- ZnFeSe2 (space group P-4m2): rev-vdW-DF2 volume 21.1 Å³ per atom
- As1 Bi1 Cd2 Se6 (space group P31m, No. 157): DFT-LDA density of states within about 0.2 eV of the Fermi level 0.687 states/eV per atom